Calculated properties

Within PET-OMat-S (machine-learned potential), L12 Fe3Ni in Pm-3m is found to have a bulk modulus of 105 GPa.
an intermetallic Ti2Pd3(001) slab in Cmcm (slab thickness = 4.6 Å) was studied in DFT-PBE, where its E_vac − E_F equals 4.34 eV.
Within DFT-PBE, an intermetallic PdNiBi2(11-20) slab in P-3m1 (slab thickness = 8.5 Å) is found to have a γ_surf of 0.69 J m-2.
a BN(110) slab in F-43m (slab thickness = 7.6 Å) was studied in DFT (LDA), where its CBM depth below vacuum equals 4.48 eV. Experiment gives BN (cubic, F-43m) an electron affinity of -0.3 eV.
The (100) face of lanthanum copper silicide (LaCu2Si2) in I4/mmm (slab thickness = 4.1 Å) was studied in DFT-PBE, where its density of states within about 0.2 eV of the Fermi energy equals 0.399 states/eV per atom.
A substitutional manganese impurity at the ruthenium site (next to 1 Ge, 6 Ru and 6 Si) in ordered RuGe0.25Si0.75 in R3 (on 1 of 16 sublattice sites) was studied in DFT-PBEsol, where its lattice parameter a equals 6.638 Å, its cell parameter along the c axis equals 8.227 Å, its avg. dopant–NN distance (13 neighbors) equals 2.662 Å and its lattice volume change on a per-atom basis equals -0.765 %.
A substitutional scandium impurity at the niobium site (site 1 of 2) in tantalum niobium vanadium carbide (Ta3Nb2VC3) in P3m1 (on 1 of 8 sublattice sites) was studied in DFT-PBEsol, where its density of states within about 0.4 eV of the Fermi energy equals 0.479 states/eV per atom.
Within DFT-PBE, a substitutional lead impurity at the arsenic site in platinum cadmium arsenide (Pt5CdAs) in P4/mmm (on 1 of 4 sublattice sites) (remark: doubtful) is found to have an energy of substitution of 1.83 eV.
A sheet of 3R-WS2 in R3m (1 layer) was studied in r2SCAN+rVV10, where its CBM depth below vacuum equals 3.85 eV.
Within DFT-PBE, the (110) face of zirconium tantalum carbide (ZrTaC2) in P4/mmm (slab thickness = 6.9 Å) is found to have an E_vac − E_F of 3.30 eV.
The (101) face of strontium rhodium germanide (SrRh2Ge2) in I4/mmm (slab thickness = 7.9 Å) was studied in DFT-r2SCAN (remark: doubtful: it includes the strain energy of another functional's geometry), where its γ_surf equals 1.32 J m-2.
Within rev-vdW-DF2, Sb substituting for Te (next to 3 Mo) in TiMoTe4 in P-6m2 (6.25% Sb) is found to have a lattice parameter a of 3.650 Å, a cell parameter along the c axis of 13.61 Å, an avg. dopant–NN distance (3 neighbors) of 2.764 Å and a lattice volume change on a per-atom basis of -0.587 %.
yttrium gallium oxide (Y3GaO6) in R3 was studied in DFT-PBEsol (remark: doubtful: it includes the strain energy of another functional's geometry), where its ΔH_mix relative to Y2O3 (R-3c) and Ga2O3 (R-3c) equals 53.93 meV per atom.
a B2 RuTi(110) slab (slab thickness = 6.5 Å) was studied in BLYP (remark: doubtful: it includes the strain energy of another functional's geometry), where its γ_surf equals 1.90 J m-2.
Within WC, a NaCl-type HfC(001) slab (slab thickness = 18.4 Å) (remark: doubtful: it includes the strain energy of another functional's geometry) is found to have a γ_surf of 2.01 J m-2. When HfC (phase not stated) is measured, the mean surface energy is 1.825 J/m² (1773 K, multiphase equilibrium).
Zr3CN2 in P-3m1 was studied in DFT-PBE, where its density of states within about 0.4 eV of the Fermi energy equals 0.291 states/eV per atom.
A neutral vacancy on the lead sublattice in lead cadmium bromide (PbCdBr4) in P2/m (24 atoms per supercell, pure elements as reference) was studied in rev-vdW-DF2, where its E_f equals 4.08 eV.
strontium copper antimonide (SrCu2Sb2) in P4/nmm was studied in DFT-PBE, where its density of states within about 0.4 eV of the Fermi energy equals 0.282 states/eV per atom.
Within DFT-PBE, calcium nickel oxide (CaNi2O4) in I41/a is found to have a formation enthalpy of -1.39 eV per atom.
Within GLLB-SC, Mg5CdSe4S2 in Cm is found to have an electron effective mass m* of 0.26 m_0.
Within DFT (LDA), HfSeTe in P3m1 (remark: doubtful: it includes the strain energy of another functional's geometry) is found to have a formation enthalpy of -1.06 eV per atom.
Within DFT-PBE, a substitutional phosphorus impurity at the oxygen site (site 3 of 3) in ordered Mg0.6Zn0.4O in R-3m (on 1 of 20 sublattice sites) (remark: doubtful: it includes the strain energy of another functional's geometry) is found to have an energy of substitution of 6.68 eV.
Ti3F6Br4Cl2 in C2/m was studied in optB88-vdW (remark: doubtful: the cell and its end members may not have kept one structure), where its ΔH_mix relative to TiF2Cl2 (Cmmm) and TiF2Br2 (Cmmm) equals -0.397 meV per atom.
An atomically thin sheet of ordered GeSe0.5S0.5 was studied in DFT-PBEsol, where its CBM depth below vacuum equals 3.49 eV.